Within MACE-MPA-0 (machine-learned potential), Na2O [No. 62] is found to have a formation energy of -1.24 eV/atom. In experiments on Na2O (Fm-3m), the formation enthalpy is -414.22 kJ/mol, or -1.431 eV/atom (298.15 K).
Within PBEsol, HfTiVN3 [P-3m1] (on the lattice of HfTiNbN3) is found to have a density of states within about 0.4 eV of the Fermi level of 0.582 states/eV per atom.
Chevrel phase CaMo6S8 (uniaxial [0001] strain of +1.6%) was studied in GFN1-xTB (tight binding), where its density of states within about 0.4 eV of the Fermi level equals 0.557 states/eV per atom, its energy relative to the unstrained cell equals 2.035 meV/atom and its uniaxial stress, positive in tension equals 2.268 GPa.
Within PBE+D3(BJ), a sheet of InBi2Sb3Te9 is found to have a calculated band gap of 0.53 eV.
Within PBEsol, GaAlPAs [Pmm2] (+1% biaxial strain in the (001) plane) is found to have a static dielectric constant of 12.8.
SnBi2CrO6 [No. 146] was studied in PBEsol, where its density equals 8.693 g/cm³, its mean distance to the nearest neighbour equals 2.101 Å, its lattice constant a equals 5.728 Å, its lattice constant c equals 13.81 Å and its mean distance from the Cr site to its 6 nearest neighbours equals 2.019 Å.
Within MACE-MPA-0 (machine-learned potential), AgMnP [P-62m] is found to have a formation energy of 0.11 eV/atom.
Within PBEsol, Al4PAs2Sb [Pm] (+2.4% uniaxial strain along [001], other dimensions held) is found to have a mean electron effective mass of 0.22 m_e.